DFT results

Compound, Symmetry, Case, Theory, Remark, Result, observed
CdCoTe2, R3m, "(11-20) surface, 6.4 Å film", DFT (PBE), not the ground state, work function 4.9 eV, -
Al₃In(110) surface, Pmmm, slab thickness = 7.2 Å, DFT (PBE), -, surface energy 0.5 J/m2, -
silicon(IV) oxide(010) surface, Pna2₁, slab thickness = 7.1 Å, HSE06@PBE, -, ionization potential 9.4 eV, SiO2 (amorphous): ionisation energy 9.4 eV
hafnium(IV) carbide, -, "film with its surfaces parallel to the (001) planes, around 12 angstroms thick, outermost hafnium swapped out for niobium", r2SCAN meta-GGA, -, work function 3.6 eV, -
ZnMgSSe, P3m1, "neutral zinc vacancy defect, periodic cell with 36 atoms", DFT (PBEsol), "doubtful: the moment doesn't fit the electron count, so bands are partly filled on this k-mesh", net spin moment of the cell 0.506 μB; largest spin moment on one atom 0.059 μB, -
AlScN₂, P3m1, "neutral aluminum interstitial, periodic cell with 36 atoms", WC, -, calculated widest gap near the Fermi level 1.462 eV; calculated gap between filled and empty levels 0.000 eV, -
cerium tritelluride, Cmcm, -, SevenNet-l3i5 (machine-learned potential), doubtful: it includes the strain energy of another functional's geometry, formation energy -1.0 eV/atom, -
β-tritin tetranitride, -, -, DFT (PBEsol), -, lattice constant a 8.831 Å; lattice constant c 3.436 Å; density 5.898 g/cm³; mean distance to the nearest neighbour 2.030 Å; shortest distance between two atoms 2.025 Å, "Sn3N4 (γ, spinel, Fd-3m): density 7.42 g/cm³"
TaWS3Te, P3m1, "neutral W interstitial, 24-atom cell, from the pure elements", r2SCAN+rVV10, doubtful: it includes the strain energy of another functional's geometry, formation energy 1.1 eV, -
CoP, -, "(001) film, about 11 Å thick, with B for the outermost P", DFT (PBEsol), -, density of states within about 0.2 eV of the Fermi level 0.534 states/eV per atom, -
Ga₃TeS₂, -, two-dimensional crystal, DFT (PBE), -, electron affinity 4.0 eV, -
HfTiSi2O8, Immm, -, MACE-MPA-0+D3(BJ) (machine-learned potential), -, volume 10 Å³/atom, -